When In2S2Se in Imm2 is calculated with PBEsol+D3 (remark: doubtful: it includes the strain energy of another functional's geometry), the formation energy is -0.57 eV per atom.

When tetragonal Ag2BaMg2 in I4/mmm is calculated with PET-MAD-S 1.6 (machine-learned potential), the formation energy is -0.23 eV per atom.

When cubic AlOY3 in Pm-3m is calculated with r2SCAN, the formation energy is -1.52 eV per atom.

When cubic AgPbSc in F-43m is calculated with TM, the formation energy is -0.20 eV per atom.

When tetragonal MoNb2 in I4/mmm is calculated with HSE06 (remark: doubtful: it includes the strain energy of another functional's geometry), the formation energy is -0.11 eV per atom.

When orthorhombic NiPtRu2 in Cmmm is calculated with AM05, the formation energy is 0.15 eV per atom.

When BeZnSe2 in Pmn21 is calculated with r2SCAN, the formation energy is -0.87 eV per atom.

We ran HSE06 on tetragonal Au4LaPd2 in I4/mmm (remark: doubtful: it includes the strain energy of another functional's geometry) and found that its formation energy is -0.57 eV per atom.